DFT results

We ran HSE06 on MgLaPd2 [R-3m, no. 166] and found that its near-Fermi-level density of states (DOS, window half-width ≈ 0.2 eV) is 0.378 states/eV per atom and its Fermi-surface average of vF is 6.304 10⁵ m/s.